Computed values

Formula & Case & Method & Remark & Energy of the transition state less that on the clean surface, both relative to the gas [eV] \\
\hline
the reaction Ir(C2H4)2(acac)* → Ir(C2H4)(acac)* + C2H4* on Ir(111) precovered with 5.0 C2H5 per nm² & 1.61 nm² cell, acac: acetylacetonate & optB88-vdW//rev-vdW-DF2 & the same calculation in rev-vdW-DF2 missed its lab check on clean surfaces' barriers; DFT didn't follow the whole path; it binds differently on the clean surface; the clean surface's value is doubtful & 3.02 \\
reaction ScCp2Cl* → ScCp2* + Cl* on Al/Sc-terminated Al3Sc(111) precovered with 6.9 Cl per nm² & 2.03 nm² surface supercell & r2SCAN+rVV10//rev-vdW-DF2 & the same calculation in rev-vdW-DF2 missed its lab check on clean surfaces' barriers; the barrier may be too high, as the path starts above the reactants' lowest state & 0.73 \\
surface reaction CH₃OH* → CH₃* + OH* on Rh(111) precovered with 1.9 (EtCp)/nm² & 1.57 nm² surface supercell & RPBE//rev-vdW-DF2 & it binds differently on the clean surface; the clean surface's cell may differ in width & 0.37 \\
SiH₃Cl* → SiH₃* + Cl* step on Si-terminated t-MoSi₂(112) at a CO precoverage of 9.7 nm⁻² & 1.24 nm² surface supercell & optB88-vdW//rev-vdW-DF2 & the same calculation in rev-vdW-DF2 missed its lab check on clean surfaces' barriers; the layer has a lower arrangement that the search missed; the surface itself rearranges; counts from the reactant's rearranged layer; the top may be too high, as its layer is in a higher form than the reactant's; may include a further rebuilding of the surface; only an estimate, as no saddle converged; it binds differently on the clean surface & 1.62 \\
reaction SiCl4* → SiCl3* + Cl* on Ni-terminated δ-Ni2Si(100) (axes b < a < c) precovered with 5.7 Cl per nm² & 1.05 nm² surface supercell & r2SCAN+rVV10//rev-vdW-DF2 & the same calculation in rev-vdW-DF2 missed its lab check on clean surfaces' barriers; DFT didn't follow the whole path; the clean surface's value is doubtful & 0.63 \\
step NbF₅* + Si* → NbF₄* + SiF* on Si-terminated NbSi₂(101̄2) at a pre-existing Si coverage of 13.7 per nm² & 1.53 nm² surface supercell & optB88-vdW//rev-vdW-DF2 & the same calculation in rev-vdW-DF2 missed its lab check on clean surfaces' barriers; the layer has a lower arrangement that the search missed; the surface itself rearranges & -0.24 \\
reaction Ti(N(CH3)2)3(Cp)* → Ti(CH3NCH2)(N(CH3)2)2(Cp)* + H* on Si-terminated C54-TiSi2(111) precovered with 2.8 (Cp) per nm² & 1.82 nm² surface supercell & optB88-vdW//rev-vdW-DF2 & the same calculation in rev-vdW-DF2 missed its lab check on clean surfaces' barriers; it binds differently on the clean surface & 0.25 \\
reaction Ru(acac)2(CO)2* → Ru(acac)(CO)2* + acac* on Al-terminated RuAl(100) precovered with 11.2 H per nm² & 1.61 nm² cell, acac: acetylacetonate & RPBE//rev-vdW-DF2 & the clean surface was searched harder than the layer; the saddle is mainly another motion than the bond's breaking; it binds differently on the clean surface & -0.51 \\
the reaction CH3CH2OH* → CH3CHOH* + H* on Mo(110) precovered with 2.9 (CH3)3CN per nm² & 1.75 nm² cell & r2SCAN+rVV10//rev-vdW-DF2 & the same calculation in rev-vdW-DF2 missed its lab check on clean surfaces' barriers; the clean surface's cell may differ in width & 0.38 \\
SiH(CH₃)₃* dissociation to SiH(CH₃)₂* + CH₃* on CH₃-precovered Ru(0001) (5.9 CH₃ nm⁻²) & 1.02 nm² surface supercell & RPBE//rev-vdW-DF2 & only an estimate, as no saddle converged; the clean surface's value is doubtful & -0.13 \\
elementary step Ni(CO)₄* ⟶ Ni(CO)₃* + CO* on NiSi₂(111) (Si termination) precovered with 5.2 CO/nm² & 1.15 nm² surface supercell & RPBE//rev-vdW-DF2 & the surface itself rearranges & 0.50 \\
reaction Mo(CH₃NCH₂)* → Mo* + CH₃NCH₂* on Si-terminated Mo₃Si(110) precovered with 17.7 Si per nm² & 1.35 nm² surface supercell & RPBE//rev-vdW-DF2 & the barrier may be too high, as the path starts above the reactants' lowest state; the search may have missed a lower arrangement of the layer; only an estimate, as no saddle converged & -0.34 \\
Si₂Cl₆* → 2SiCl₃* step on Si-terminated CoSi₂(111) + 8.1 Cl/nm² & 1.12 nm² surface supercell & r2SCAN+rVV10//rev-vdW-DF2 & the same calculation in rev-vdW-DF2 missed its lab check on clean surfaces' barriers; the barrier may be too high, as the path starts above the reactants' lowest state; the layer rearranges into a higher form than its reference, and a lower one may exist; only an estimate, as no saddle converged; the clean surface's value is doubtful; further bonds break past the saddle & 4.49 \\
dissociation of adsorbed Al(CH₃)₂Cl into adsorbed Al(CH₃)₂ and Cl on PF₃-precovered Al/Co-terminated CoAl(110) (3.3 PF₃/nm²) & 0.91 nm² surface supercell & r2SCAN+rVV10//rev-vdW-DF2 & the same calculation in rev-vdW-DF2 missed its lab check on clean surfaces' barriers; the energy of spin polarization is rev-vdW-DF2's; the saddle is mainly another motion than the bond's breaking; the slab's lower magnetic state isn't used; the clean surface's value is doubtful & 0.33 \\
the reaction Rh(CH2CHCH2)(CO)2* → Rh(CH2CHCH)(CO)2* + H* on Si-terminated MnP-type RhSi(011) (axes b < a < c) precovered with 20.2 Rh per nm² & 1.58 nm² cell & r2SCAN+rVV10//rev-vdW-DF2 & the same calculation in rev-vdW-DF2 missed its lab check on clean surfaces' barriers; the barrier may be too high, as the path starts above the reactants' lowest state; it binds differently on the clean surface & -2.61 \\
the reaction Si3H8* → SiH3SiHSiH3* + H* on Co/Si-terminated CoSi(100) precovered with 4.3 PF3 per nm² & 1.17 nm² cell & RPBE//rev-vdW-DF2 & the clean surface's value is doubtful; further bonds break past the saddle & 3.76 \\
reaction Ni(iPr-amd)2* → Ni(CH₃CH(CH₃)NC(CH₃)NC(CH₃)CH₃)(iPr-amd)* + H* on Al/Ni-terminated NiAl(110) precovered with 7.3 CH₃ per nm² & 1.64 nm² cell, iPr-amd: N,N'-diisopropylacetamidinate & r2SCAN+rVV10//rev-vdW-DF2 & the same calculation in rev-vdW-DF2 missed its lab check on clean surfaces' barriers; it binds differently on the clean surface & 1.28 \\